Simulation summary

Compound	Space group	Functional	DOS near E$_{F}$ (about ±0.4 eV) [states/eV per atom]
TiRuO$_{4}$	P2$_{1}$/c	DFT-PBEsol	0.538